Calculations on Ti6TaRh5 (space group Immm) with r²SCAN yield an interband ε2 (3 eV) of 16 and an interband ε2 (5 eV) of 12.

Calculations on MgZr (space group P4/nmm, tetragonal) with r²SCAN yield an energy of formation of -0.02 eV per atom.

With r2SCAN+rVV10 shifted to the HSE06 gap, we obtain for CsMg$_{4}$Sb$_{2}$As (space group P4/mmm, tetragonal) a calculated onset above band gap of 0.12 eV, an onset of direct absorption at 10 per μm of 2.88 eV, a direct absorption at 589 nm of 1.4 per μm and an efficiency of an ideal solar cell 0.5 μm thick by direct absorption of 24.9 %.

Calculations on CaMgIr (space group Pnma, orthorhombic) with r²SCAN yield a states at Fermi level with spin-orbit coupling of 0.48 per eV per atom and a cohesive energy with spin-orbit coupling of 3.71 eV/atom.

With r²SCAN, we obtain for B2 NiGa (space group Pm-3m) a unscreened plasma energy of free electrons of 7.40 eV, a lowest plasmon of 17.96 eV, a sunlight absorbed by an opaque piece of 39 %, a daylight through a 10 nm film of 34 % and a mean interband ε2 from 800 to 2500 nm of 1.9.

With r2SCAN+rVV10, we obtain for InGaAlSb$_{3}$ (space group Imm2, orthorhombic) a calculated band gap of 0.63 eV.

Calculations on Sc$_{2}$Fe$_{3}$Sn (space group P6$_{3}$/mmc, hexagonal) with r²SCAN yield an electrons per atom (filled shells, Sc 3d) of 1.9, a band centre from the Fermi level (filled shells, Sc 3d) of -1.68 eV, an electrons per atom (filled shells, Fe 3d) of 6.8, a band centre from the Fermi level (filled shells, Fe 3d) of -2.35 eV, an electrons per atom (filled shells, Sn 5s) of 1.4 and a band centre from the Fermi level (filled shells, Sn 5s) of -8.33 eV.

Calculations on Ca$_{2}$VPt$_{4}$Ge$_{3}$ (space group P$\bar{4}$m2, tetragonal) with r²SCAN yield an electrons per atom (filled shells, Ge 4p) of 3.2 and a band centre from the Fermi level (filled shells, Ge 4p) of -3.87 eV.

With r2SCAN+U, we obtain for ZnNi$_{3}$O$_{7}$ (space group R$\bar{3}$, rhombohedral) an electrons per atom (filled shells, Zn 3d) of 9.9, a band centre from the valence band top (filled shells, Zn 3d) of -4.41 eV, an electrons per atom (filled shells, Ni 3d) of 7.9, a band centre from the valence band top (filled shells, Ni 3d) of -3.71 eV, an electrons per atom (filled shells, O 2p) of 4.9 and a band centre from the valence band top (filled shells, O 2p) of -3.07 eV.

Calculations on Sc$_{4}$InBiO (space group Cmcm, orthorhombic) with r²SCAN yield a net moment of 0.24 μB per atom.

With r2SCAN+rVV10, we obtain for CsCrGeTe$_{3}$ (space group P2$_{1}$/m, monoclinic) a mean spins with what they induce (Cr) of 3 μB.

Calculations on Ba3TeO4Br2 (space group Amm2) with r2SCAN+rVV10 yield an energy above hull of 19 meV/atom, a cohesive energy of 4.83 eV/atom, a density of 5.39 g/cm³ and a formation energy with spin-orbit coupling of -2.474 eV/atom.

Calculations on K2HgPdF6 (space group P21/c) with r²SCAN yield a mean Bader basin volume (K) of 19.7 Å³, a mean Bader basin volume (Hg) of 20.2 Å³, a mean Bader basin volume (Pd) of 21.3 Å³ and a mean Bader basin volume (F) of 15.5 Å³.

With r²SCAN, we obtain for La2CoSi (space group Amm2) a net moment of 0.00 μB per atom.

Calculations on RaHf(BO$_{3}$)$_{2}$ (space group R$\bar{3}$c, rhombohedral) with r²SCAN yield an electron mass (in the ab plane) of 0.69 m_e and an electron mass (along c) of 1.0 m_e.

With r2SCAN+U+rVV10, we obtain for Pb2CrCl6 (space group P21/c) an electrons per atom (filled shells, Pb 6s) of 2.0, a band centre from the valence band top (filled shells, Pb 6s) of -7.35 eV, an electrons per atom (filled shells, Pb 6p) of 1.2, an electrons per atom (filled shells, Cr 3d) of 4.6, a band centre from the valence band top (filled shells, Cr 3d) of -1.67 eV and an electrons per atom (filled shells, Cl 3p) of 5.5.

With r²SCAN, we obtain for Co$_{2}$Ni$_{5}$Pd$_{2}$ (space group C2/m, monoclinic) a site moments (Co) of 2.10 μB and a site moments (Pd) of 0.28 μB.

Calculations on Sr$_{3}$Ir$_{2}$Ge$_{4}$ (space group C2/m, monoclinic) with r²SCAN yield a unscreened plasma energy of free electrons of 2.78 eV, a least unscreened plasma energy over polarisations of 2.30 eV, a lowest plasmon of 13.36 eV, a sunlight absorbed by an opaque piece of 53 %, a daylight through a 10 nm film of 34 % and a width of hyperbolic range of 0.00 eV.

Calculations on Ag$_{2}$Zn$_{4}$Ga$_{5}$ (space group C2/m, monoclinic) with r²SCAN yield a permittivity at 633 nm (ε1) of -31 and a permittivity at 633 nm (ε2) of 32.

With r2SCAN+rVV10, we obtain for C7H9N2NaO6 (space group P-1) a mean electron mass of 48.00 electron masses.

Calculations on UNbO$_{5}$ (space group P222$_{1}$, orthorhombic) with HSE06 yield a calculated least direct gap of 3.11 eV.

With r2SCAN+rVV10 shifted to the HSE06 gap, we obtain for Rb$_{3}$Ba$_{2}$NpS$_{6}$ (space group C2/m, monoclinic) a refractive index at 589 nm (nearly perpendicular to the ab plane) of 2.22, a refractive index at 589 nm (along b) of 2.32 and a refractive index at 589 nm (at 4° from a) of 2.34.

With r²SCAN, we obtain for ErZn$_{2}$ (space group Imma, orthorhombic) a plasma frequency of 4.36 eV, a rms Fermi velocity of 5.45 ×10⁵ m/s, a resistivity times mean free path of 14.9 ×10⁻¹⁶ Ω m², a lowest plasma frequency of 3.75 eV, a highest plasma frequency of 5.03 eV and a resistivity times mean free path along best axis of 12.5 ×10⁻¹⁶ Ω m².

With r²SCAN, we obtain for Ta$_{2}$InC (space group P6$_{3}$/mmc, hexagonal) an energy of formation of -0.46 eV per atom.

With r2SCAN+U, we obtain for V$_{6}$O$_{7}$F$_{5}$ (space group P1, triclinic) an other spins edge below the valence band top of 2.21 eV and an other spins edge above the conduction band bottom of 1.33 eV.

Calculations on InV$_{3}$O$_{8}$ (space group P1, triclinic) with r2SCAN+U yield a gap slope with pressure of -30.7 meV/GPa, a calculated gap slope with log volume of 4.18 eV, a calculated least direct gap slope with log volume of 4.67 eV, a log moment slope with log volume of 0.32 and a hydrostatic bulk modulus of 136 GPa.

With r²SCAN, we obtain for FeNiCu (space group P4/nmm, tetragonal) a calculated band gap of 0.00 eV.

With r2SCAN+rVV10, we obtain for vanadium disulfide (space group R$\bar{3}$m, rhombohedral) a permittivity at 633 nm (ε1) of 6.4 and a permittivity at 633 nm (ε2) of 14.

Calculations on aluminum monosulfide (space group C2/m, monoclinic) with r2SCAN+rVV10 yield a hole density of states mass of 1.5 m_e, an effective density of valence states at 300 K of 4.6e+19 per cm³ and a distance to the next valence band of 1.50 eV.

With r²SCAN, we obtain for Rh$_{6}$Cu$_{5}$Sb (space group Cmmm, orthorhombic) a plasma frequency of 4.28 eV, a rms Fermi velocity of 3.05 ×10⁵ m/s, a resistivity times mean free path of 10.3 ×10⁻¹⁶ Ω m², a lowest plasma frequency of 4.09 eV, a highest plasma frequency of 4.47 eV and a resistivity times mean free path along best axis of 9.29 ×10⁻¹⁶ Ω m².

With r²SCAN, we obtain for Ti2Cd (space group I4/mmm) a nearest neighbours (Ti–Ti) of 2.81 Å and a nearest neighbours (Cd–Cd) of 2.84 Å.

With r²SCAN, we obtain for NiSiAsP$_{2}$ (space group Cm, monoclinic) a reflectance (450 nm) of 45 %, a reflectance (550 nm) of 46 %, a reflectance (633 nm) of 44 % and a reflectance (650 nm) of 42 %.